* Nb<sub>4</sub>Zn<sub>3</sub> in P6/mmm: DFT-LDA (remark: doubtful) N(E) within ~0.2 eV of E<sub>F</sub> 0.647 states/eV per atom